{"formula": "NaAg3Te4", "sg": "Pnma", "xc": "r2SCAN+rVV10", "theoretical E_P at the smallest direct gap [eV]": 0.22}
{"formula": "Li₃LaSbP", "sg": "#10", "xc": "r2SCAN meta-GGA", "theoretical E_P at the smallest direct gap [eV]": 0.95}
{"formula": "gamma-PdCl₂", "sg": "#14", "case": "gap: HSE06, wavelength: 589, thickness: 500", "xc": "r2SCAN+rVV10", "theoretical E_P at the smallest direct gap [eV]": 0.00}
{"formula": "Cs₂CuAs", "sg": "#63", "case": "gap: HSE06, wavelength: 589, thickness: 500", "xc": "r2SCAN meta-GGA", "theoretical E_P at the smallest direct gap [eV]": 0.27}
{"formula": "Th₃Pt₄Sb₄", "sg": "#121", "xc": "r2SCAN+rVV10", "theoretical E_P at the smallest direct gap [eV]": 5.99, "theoretical absorption onset relative to the band gap [eV]": 0.32}
{"formula": "LiSrP", "sg": "#129", "xc": "r2SCAN+rVV10", "theoretical E_P at the smallest direct gap [eV]": 3.50}
{"formula": "RbSn2F5", "sg": "Fmm2", "xc": "r2SCAN+rVV10", "theoretical E_P at the smallest direct gap [eV]": 3.65}
{"formula": "Cs₂VOCl₅", "sg": "#107", "xc": "r2SCAN meta-GGA", "theoretical E_P at the smallest direct gap [eV]": 0.00}
{"formula": "Sn₃I₈Cl₁₂", "sg": "#5", "xc": "r2SCAN+rVV10", "theoretical E_P at the smallest direct gap [eV]": 0.00}
{"formula": "HgZn₃Ge₂S₈", "sg": "#5", "xc": "r2SCAN meta-GGA", "theoretical E_P at the smallest direct gap [eV]": 4.85}
{"formula": "Li2CuTaS4", "sg": "P-42m", "xc": "r2SCAN meta-GGA", "theoretical E_P at the smallest direct gap [eV]": 0.46}
{"formula": "RbB₅C", "sg": "#6", "case": "gap: G0W0, wavelength: 1550, thickness: 500", "xc": "r2SCAN meta-GGA", "theoretical E_P at the smallest direct gap [eV]": 0.00}
{"formula": "NaHS", "sg": "#160", "xc": "r2SCAN meta-GGA", "theoretical E_P at the smallest direct gap [eV]": 5.92, "theoretical absorption onset relative to the band gap [eV]": 0.03}
{"formula": "InTe", "sg": "#164", "xc": "r2SCAN+rVV10", "theoretical E_P at the smallest direct gap [eV]": 2.59}
{"formula": "LaScO₃", "sg": "#161", "xc": "r2SCAN meta-GGA", "theoretical E_P at the smallest direct gap [eV]": 0.21}
{"formula": "CaAsS₃", "sg": "#14", "xc": "r2SCAN meta-GGA", "theoretical E_P at the smallest direct gap [eV]": 0.20}
{"formula": "KNaLuF₅", "sg": "#20", "case": "gap: HSE06, wavelength: 589, thickness: 500", "xc": "r2SCAN+rVV10", "theoretical E_P at the smallest direct gap [eV]": 0.44}
{"formula": "SbSBr", "sg": "#62", "xc": "r2SCAN+rVV10", "theoretical E_P at the smallest direct gap [eV]": 0.27}
{"formula": "monoclinic NaSbS₂", "xc": "r2SCAN+rVV10", "theoretical E_P at the smallest direct gap [eV]": 0.00}
{"formula": "Rb2Na2BaP2", "sg": "R-3m", "xc": "r2SCAN+rVV10", "theoretical E_P at the smallest direct gap [eV]": 1.58}
{"formula": "RbAuBrCl₂", "sg": "#12", "xc": "r2SCAN+rVV10", "theoretical E_P at the smallest direct gap [eV]": 2.42}
{"formula": "Hg6(PF6)Te4F3", "sg": "P1", "xc": "r2SCAN meta-GGA", "theoretical E_P at the smallest direct gap [eV]": 0.01}
{"formula": "BaCaSi", "sg": "P4/nmm", "xc": "r2SCAN meta-GGA", "theoretical E_P at the smallest direct gap [eV]": 1.63, "theoretical absorption onset relative to the band gap [eV]": 0.04}
{"formula": "K₂Na₂BeP₂", "sg": "#166", "xc": "r2SCAN+rVV10", "theoretical E_P at the smallest direct gap [eV]": 0.00}
{"formula": "alpha-NaAsF₆", "case": "gap: HSE06, wavelength: 589, thickness: 500", "xc": "r2SCAN meta-GGA", "theoretical E_P at the smallest direct gap [eV]": 0.00}
{"formula": "SnPH₂I", "sg": "#71", "xc": "r2SCAN meta-GGA", "theoretical E_P at the smallest direct gap [eV]": 0.18, "theoretical absorption onset relative to the band gap [eV]": 0.61}
{"formula": "Ca₃Ga₄MoO₁₂", "sg": "#206", "case": "gap: HSE06, wavelength: 589, thickness: 500", "xc": "r2SCAN meta-GGA", "theoretical E_P at the smallest direct gap [eV]": 0.00}
{"formula": "SiBr₂Cl₄", "sg": "#1", "xc": "r2SCAN+rVV10", "theoretical E_P at the smallest direct gap [eV]": 2.00}
{"formula": "Hg₄Sb₄O₅Br₆", "sg": "#14", "xc": "r2SCAN meta-GGA", "theoretical E_P at the smallest direct gap [eV]": 1.15}
{"formula": "Sr₂TiGeO₆", "sg": "#225", "xc": "r2SCAN meta-GGA", "theoretical E_P at the smallest direct gap [eV]": 0.00}
{"formula": "Hg₃SnF₆", "sg": "#148", "xc": "r2SCAN+rVV10", "theoretical E_P at the smallest direct gap [eV]": 3.99}
{"formula": "LiCuO", "sg": "#139", "xc": "r2SCAN meta-GGA", "theoretical E_P at the smallest direct gap [eV]": 1.52}